Simulation summary

Formula, System, Functional, Remark, Result
CH3 on the Al/Ni-terminated (110) surface of NiAl at an initial CO coverage of 8.5 nm⁻², 0.94 nm² cell, RPBE//rev-vdW-DF2, the same calculation in rev-vdW-DF2 missed its lab check on clean surfaces, adsorption energy (negative values indicate binding) -0.61 eV; adsorption energy penalty vs. the clean surface (positive = weaker binding) 0.51 eV
the reaction cyclo[CH(O)CHCH2CHCHCH]* + O* → cyclo[CCH(O)CHCH2CHCH]* + OH* on Ir(211), -, harmonic transition-state theory on rev-vdW-DF2, this method missed its lab check on barriers, "log₁₀(k1/s⁻¹), forward step, per site with θ = 1 for each adsorbed reactant, T = 200 °C -2.5; log₁₀(k1/s⁻¹), forward step, per site with θ = 1 for each adsorbed reactant, T = 300 °C 0.3; log₁₀(k1/s⁻¹), forward step, per site with θ = 1 for each adsorbed reactant, T = 400 °C 2.2; log10(k_rev/s⁻¹) at 300 °C, per site at unit coverages 3.4"
3-layer stack of H-MoTe2 in AbA BcB CaC stacking, "sites lettered from the bottom, anions in capitals", r2SCAN+rVV10, -, Δz between the facing atomic planes of layers 1 and 2 (bottom layer = 1) 3.566 Å; Δz between the facing atomic planes of layers 2 and 3 (bottom layer = 1) 3.567 Å
the gas-phase dissociative ionization e⁻ + Te(tBu) → Te⁺ + tBu + 2 e⁻, -, PBE0-D3(BJ)//ωB97X-D3(BJ), not checked against measurements, reaction threshold energy from thermochemistry at 0 K 10.94 eV